Simulation summary

At the DFT (PBEsol) level, V2S5 (space group Cmmm) shows a net spin moment of 0.11 μB/atom.
At the DFT (PBEsol) level, cubic PbZrO3 (space group Pm-3m) shows an electron effective mass of 0.26 m₀.
At the HSE06 hybrid DFT level, In2Ga2SeTe3 (space group Fmm2) (+1.5% biaxial strain in the (100) plane) shows a calculated min. direct gap of 1.003 eV.
According to rev-vdW-DF2, Sb2RuCoO6 (space group P4mm) has a volume of 12.9 Å^3/atom.
According to DFT (PBE), Y6ScGaN8 (space group C2/m) (remark: doubtful: the gap is so narrow that the bands may be inverted) has an orientationally averaged effective hole mass (harmonic average) of 0.406 m₀.
According to PET-OMat-S (machine-learned potential), NbCu (space group R-3m) (remark: without LO-TO splitting) has a maximum zone-center phonon frequency (no LO-TO splitting) of 221 1/cm.
According to r2SCAN meta-GGA, Mg3Cd3SeTe5 (space group P3m1) (+3.6% biaxial strain in the (10-10) plane) has an orientationally averaged effective hole mass (harmonic average) of 0.362 m₀, a strain-induced change in total energy of 15.80 meV/atom and a half-trace of the in-plane stress tensor (compression negative) of 2.148 GPa.
According to Stillinger-Weber (force field), Cd4S3Se (space group P3m1) (at 2 GPa) has a volume of 24.7 Å^3/atom.
At the r2SCAN meta-GGA level, epsilon-TaN (space group P-62m) (+1.5% biaxial strain in the (10-10) plane, other dimensions held) (remark: doubtful) shows a strain-induced change in total energy of 11.94 meV/atom.
According to r2SCAN meta-GGA, Ti3V2Si3 (space group P63/mcm) (+3% biaxial strain in the (10-10) plane) has a c lattice constant of 5.073 Å, a volumetric mass density of 4.608 g cm⁻³, a nearest-neighbor distance averaged over all atoms of 2.543 Å, a smallest first-neighbour distance of titanium of 2.525 Å, a first-shell Ti bond distance (max.) of 3.243 Å and an out-of-plane strain normal to (10-10) of -1.811 %.
At the DFT-LDA level, cubic Laves phase ZrNi2 shows a DOS within ~0.2 eV of E_F of 1.017 states/eV per atom.
According to DFT (PBE), spinel CdCr2Se4 (+2% uniaxial strain along [111], other dimensions held) has a nearest-neighbor distance averaged over all atoms of 2.584 Å, a smallest first-neighbour distance of selenium of 2.566 Å and a first-shell Se bond distance (max.) of 2.680 Å.